| crystal | system | functional | remark | switching barrier E_b [meV per formula unit] |
|---|---|---|---|---|
| gadolinium-doped HfO2 in the polar Pca2_1 phase, Gd on 12.5% of cation sites with compensating V_O on 3.12% of O sites | (111) film, +2% biaxial strain, one Hf28Gd4O62 SQS, lowest-barrier unconstrained switching path found, 32 f.u. | DFT-PBEsol | not checked against measurements | 29.2 |